Calculated properties

With r2SCAN meta-GGA, we obtain for AlTa3N4 (aluminum tantalum nitride) (Pm-3m, cubic) a density ρ of 12.57 g/cm³, a decomposition energy ΔE_d (compound minus competing phases) of 570 meV atom⁻¹, a cohesive energy of 6.68 eV/atom and an electronic DOS g(E_F) of 0.44 per eV per atom.
Calculations on Na2SiO3 (Cmc21) with r2SCAN meta-GGA yield a density ρ of 2.65 g/cm³, a decomposition energy ΔE_d (compound minus competing phases) of -46 meV atom⁻¹ and a cohesive energy of 5.11 eV/atom. As measured, Na2SiO3 (Cmc21) has a density of 2.614 g/cm³.
With r2SCAN meta-GGA, we obtain for intermetallic LaZnGa (P63/mmc, hexagonal) a density ρ of 6.47 g/cm³, a decomposition energy ΔE_d (compound minus competing phases) of 24 meV atom⁻¹, a cohesive energy of 3.35 eV/atom and an electronic DOS g(E_F) of 0.38 per eV per atom.
Calculations on SrIn2P2 (strontium indium phosphide) (P63/mmc, hexagonal) with r2SCAN meta-GGA yield a density ρ of 4.77 g/cm³, a decomposition energy ΔE_d (compound minus competing phases) of -72 meV atom⁻¹ and a cohesive energy of 3.46 eV/atom.
With r2SCAN+rVV10, we obtain for AgCuZnSnSe4 (I-4) a density ρ of 5.73 g/cm³, a decomposition energy ΔE_d (compound minus competing phases) of 20 meV atom⁻¹ and a cohesive energy of 3.32 eV/atom.
With r2SCAN meta-GGA, we obtain for Pr3P2Se (P-3m1, trigonal) a density ρ of 5.81 g/cm³, a decomposition energy ΔE_d (compound minus competing phases) of -6 meV atom⁻¹ and an electronic DOS g(E_F) of 0.22 per eV per atom.
Calculations on intermetallic MgZrNiZn3 (R3m, rhombohedral) with r2SCAN meta-GGA yield a density ρ of 6.70 g/cm³, a cohesive energy of 2.99 eV/atom and an electronic DOS g(E_F) of 0.647 per eV per atom.
With r2SCAN+rVV10, we obtain for Y2InSe (P63/mmc) a density ρ of 5.81 g/cm³, a decomposition energy ΔE_d (compound minus competing phases) of 70 meV atom⁻¹, a cohesive energy of 4.79 eV/atom and an electronic DOS g(E_F) of 0.59 per eV per atom.
With r2SCAN+rVV10, we obtain for L10 PdZn (P4/mmm, tetragonal) a density ρ of 10.38 g/cm³, a cohesive energy of 3.66 eV/atom and an electronic DOS g(E_F) of 0.204 per eV per atom.
Calculations on Ca2FeN2 (calcium iron nitride) (C2/m, monoclinic) with r2SCAN meta-GGA yield a density ρ of 3.50 g/cm³, a decomposition energy ΔE_d (compound minus competing phases) of -28 meV atom⁻¹ and a cohesive energy of 4.59 eV/atom.
With r2SCAN+rVV10, we obtain for Cu2TcCl6 (R-3) a density ρ of 3.82 g/cm³, a decomposition energy ΔE_d (compound minus competing phases) of -31 meV atom⁻¹ and a cohesive energy of 3.42 eV/atom.
With r2SCAN meta-GGA, we obtain for intermetallic NdZn (Pm-3m, cubic) a density ρ of 7.05 g/cm³, a decomposition energy ΔE_d (compound minus competing phases) of -16 meV atom⁻¹ and an electronic DOS g(E_F) of 1.04 per eV per atom.